Computed values

Pd3PtW2 (#25) was studied in PET-OMAD-S (machine-learned potential), where its B0 equals 264 GPa.

Within SevenNet-l3i5 (machine-learned potential), Au2Cs3P2Rb (#6) is found to have a B0 of 13 GPa.

AgAl7 (P2/m) was studied in DFT (PBEsol), where its B0 equals 88 GPa.

Cu2Ir2Pd (#166) was studied in PET-OMat-S (machine-learned potential), where its B0 equals 212 GPa.

LaAuCo2 (R3m) was studied in SevenNet-0 (machine-learned potential), where its B0 equals 91 GPa.

CaPdCuZn (R3m) was studied in DFT (PBEsol), where its B0 equals 57 GPa.

Within MACE-MPA-0 (machine-learned potential), Sc3Mn2Zn (P4/mmm) is found to have a B0 of 58 GPa.

Li2PbPtSr (#107) was studied in MACE-MPA-0 (machine-learned potential), where its B0 equals 34 GPa.

BeSTe3Zn3 (#160) was studied in DFT (PBEsol), where its B0 equals 57 GPa.

HfTiMoZn (P4mm) was studied in PET-OMat-S (machine-learned potential), where its B0 equals 119 GPa.

AuNiTe (#216) was studied in DFT (PBEsol), where its B0 equals 120 GPa.

Within PET-OMat-S (machine-learned potential), TaCoNiCu (Pmmm) is found to have a B0 of 199 GPa.